SiMe3(NMe2) adsorbed on 4H-SiC(0001), with one OH on each top Si atom, intact molecule, surface coverage 1.02 nm^-2 by HSE06-D3//r²SCAN+rVV10 (remark: not checked against measurements; an idealized termination) → adsorption energy, negative when adsorption is favourable -0.63 eV
ZnMe2 adsorbed on Si(100)-(2×1), with one OH and one H on each dimer, and every OH on the same side of the row, intact molecule, surface coverage 0.85 nm^-2 by RPBE-D3//r²SCAN+rVV10 (remark: not checked against measurements) → adsorption energy, negative when adsorption is favourable -0.44 eV
PH<sub>3</sub> adsorbed on the α-cristobalite SiO<sub>2</sub> (101) surface (4.9 single silanols nm⁻²), intact molecule, surface coverage 0.61 nm^-2 by rev-vdW-DF2//r²SCAN+rVV10 (remark: the same calculation in r2SCAN+rVV10 missed its lab check) → adsorption energy, negative when adsorption is favourable -0.31 eV
AsH<sub>3</sub> on clean Ru(0001), intact molecule, surface coverage 0.99 nm^-2 by r²SCAN+rVV10 (remark: this method missed its lab check; at best metastable, as a reacted form is lower in r2SCAN+rVV10) → adsorption energy, negative when adsorption is favourable -1.46 eV
atomic H adsorbed on fluorinated anatase TiO2(101), with 5.2 terminal F and 5.2 bridging F per nm², coverage 0.86 per nm² by HSE06-D3//r²SCAN+rVV10 (remark: not checked against measurements; the program warned about an electronic state; a self-trapped state could be lower; the gap nearly closes, so it's sensitive to the cell and method) → adsorption energy, negative when adsorption is favourable -1.95 eV, adsorption energy with respect to 1/2 H<sub>2</sub>(g) 0.31 eV
N<sub>2</sub>O/Ir(111) by rev-vdW-DF2 (remark: this method missed its lab check) → surface binding energy of the adsorbate, E<sub>b</sub> (negative if bound) -0.56 eV, formation energy relative to NH<sub>3</sub>(g), H<sub>2</sub>O(g) and H<sub>2</sub>(g) 3.83 eV
pyridine adsorbed on bare TiN(111), ending in Ti, intact molecule, surface coverage 1.08 nm^-2 by rev-vdW-DF2 (remark: the same calculation in r2SCAN+rVV10 missed its lab check) → adsorption energy, negative when adsorption is favourable -4.87 eV
acetylacetone (enol) adsorbed on amorphous Si3N4 with 4.3 NH2 and 4.3 NH per nm², intact molecule, surface coverage 0.86 nm^-2 by r²SCAN+rVV10 (remark: not checked against measurements; one small patch, and a learned potential made the glass; the surface is metastable, as it has a lower form) → adsorption energy, negative when adsorption is favourable -0.70 eV
hydroxylated α-Al<sub>2</sub>O<sub>3</sub>(0001) (15.3 bridging OH per nm²) with adsorbed SnCl<sub>4</sub>, intact molecule, surface coverage 0.73 nm^-2 by r²SCAN+rVV10 (remark: not checked against measurements; a bond of the surface opens) → adsorption energy, negative when adsorption is favourable -1.13 eV
atomic F adsorbed on amorphous HfO2 with 6.7 F per nm², coverage 0.84 per nm² by ωB97M-V//r²SCAN+rVV10 (remark: not checked against measurements; one small patch, and a learned potential made the glass; the surface is metastable, as it has a lower form) → adsorption energy, negative when adsorption is favourable -2.46 eV, adsorption energy with respect to 1/2 F<sub>2</sub>(g) -1.64 eV
CH3NH2 adsorbed on Si-terminated ZrSi2(021) (axes c < a < b) by r²SCAN+rVV10//rev-vdW-DF2 (remark: the same calculation in rev-vdW-DF2 missed its lab check) → surface binding energy of the adsorbate, E<sub>b</sub> (negative if bound) -1.13 eV, formation energy relative to CH<sub>4</sub>(g), NH<sub>3</sub>(g) and H<sub>2</sub>(g) 0.01 eV
F(ads) on amorphous InGaZnO<sub>4</sub>, OH coverage 6.9 groups/nm², at an adsorbate coverage of 0.86 per square nanometre by HSE06-D3//r²SCAN+rVV10 (remark: not checked against measurements; one small patch, and a learned potential made the glass; the surface is metastable, as it has a lower form) → adsorption energy, negative when adsorption is favourable -1.92 eV, adsorption energy with respect to 1/2 F<sub>2</sub>(g) -1.15 eV
HBr on clean Mo(110), intact molecule, surface coverage 0.89 nm^-2 by RPBE (remark: the same calculation in r2SCAN+rVV10 missed its lab check; at best metastable, as a reacted form is lower in r2SCAN+rVV10) → adsorption energy, negative when adsorption is favourable 0.00 eV
acetic acid adsorbed on a free monolayer of MoS2, intact molecule, surface coverage 0.72 nm^-2 by RPA+rSE@PBEsol//r²SCAN+rVV10 (remark: not checked against measurements) → adsorption energy, negative when adsorption is favourable -0.30 eV
Rh(acac)(CO)2 adsorbed on Rh(111) precovered with 5.7 NH per nm², 1.57 nm² cell, acac: acetylacetonate by r²SCAN+rVV10//rev-vdW-DF2 (remark: the same calculation in rev-vdW-DF2 missed its lab check on clean surfaces; the slab's lower magnetic state isn't used) → surface binding energy of the adsorbate, E<sub>b</sub> (negative if bound) -2.94 eV, shift in adsorption energy vs. the clean surface (positive if weaker) 1.01 eV
H<sub>2</sub>O adsorption on Ge(100)-2×1 with a single H on each atom of every dimer, intact molecule, surface coverage 0.78 nm^-2 by RPA@PBEsol//r²SCAN+rVV10 (remark: not checked against measurements) → adsorption energy, negative when adsorption is favourable -0.17 eV
Al(N(CH3)2)2F adsorbed on Al-terminated RuAl(100) by rev-vdW-DF2 (remark: this method missed its lab check) → surface binding energy of the adsorbate, E<sub>b</sub> (negative if bound) -3.42 eV, formation energy relative to Al(s), CH<sub>4</sub>(g), NH<sub>3</sub>(g), HF(g) and H<sub>2</sub>(g) -1.45 eV
CH<sub>4</sub> adsorbed at the hydroxylated (111) facet of bixbyite-structured In<sub>2</sub>O<sub>3</sub> bearing 3.4 bridging OH groups per nm², intact molecule, surface coverage 0.56 nm^-2 by HSE06-D3//r²SCAN+rVV10 (remark: not checked against measurements) → adsorption energy, negative when adsorption is favourable -0.29 eV
Ti(C<sub>6</sub>H<sub>6</sub>)<sub>2</sub>(ads) on TiSi<sub>2</sub>(021) (C49 structure, Si termination, a < c < b) by optB88-vdW//rev-vdW-DF2 (remark: the same calculation in rev-vdW-DF2 missed its lab check) → surface binding energy of the adsorbate, E<sub>b</sub> (negative if bound) -1.01 eV, formation energy relative to Ti(s), CH<sub>4</sub>(g) and H<sub>2</sub>(g) 11.50 eV
CH<sub>3</sub>CCH adsorbed on the (110) facet of tetragonal-phase MoSi<sub>2</sub> terminated by molybdenum and silicon by RPBE//rev-vdW-DF2 (remark: the same calculation in rev-vdW-DF2 missed its lab check) → surface binding energy of the adsorbate, E<sub>b</sub> (negative if bound) -2.05 eV, formation energy (reference species: CH<sub>4</sub>(g), H<sub>2</sub>(g)) 2.91 eV
atomic N adsorbed on Si0.5Ge0.5(100)-(2×1), with one H on each dimer atom, at an adsorbate coverage of 0.82 per square nanometre by rev-vdW-DF2//r²SCAN+rVV10 (remark: not checked against measurements; one random arrangement of the alloy; at best metastable, as a reacted form is lower in r2SCAN+rVV10; a bond of the surface opens) → adsorption energy, negative when adsorption is favourable -4.55 eV, adsorption energy with respect to 1/2 N<sub>2</sub>(g) 0.60 eV
Ru(EtCp)2 adsorbed on bare bixbyite Y2O3(111), intact molecule, surface coverage 0.52 nm^-2 by rev-vdW-DF2//r²SCAN+rVV10 (remark: not checked against measurements) → adsorption energy, negative when adsorption is favourable -1.17 eV
Co(iPr-amd)2 adsorbed on Si-terminated CoSi2(111) precovered with 5.4 Cl per nm², 1.49 nm² cell, iPr-amd: N,N'-diisopropylacetamidinate by r²SCAN+rVV10//rev-vdW-DF2 (remark: the same calculation in rev-vdW-DF2 missed its lab check on clean surfaces; includes a transfer of charge that depends on the cell, and is probably overstated; may be bound too weakly, as this method favours another spin) → surface binding energy of the adsorbate, E<sub>b</sub> (negative if bound) -1.45 eV
TiI4 adsorbed on Al-terminated Al3Ti(110) by r²SCAN+rVV10//rev-vdW-DF2 (remark: the same calculation in rev-vdW-DF2 missed its lab check; may include the slab's own magnetism) → surface binding energy of the adsorbate, E<sub>b</sub> (negative if bound) -2.67 eV, formation energy relative to Ti(s), HI(g) and H<sub>2</sub>(g) -7.44 eV